hydroxylated α-cristobalite SiO2(101) (single silanols, 4.9 OH/nm²), band of the Si-O stretch of OH bonded to Si (mixed with the motion of the slab's own bonds; the higher in wavenumber of 2 such; 2 modes per cell) at the reacting site after the step O-H* + HfCl4 → O-HfCl3* + HCl, 1.6 nm² supercell; DFT (PBEsol) (remark: not checked against measurements; the product may have lower forms); out-of-plane IR intensity per cell 4.5 km/mol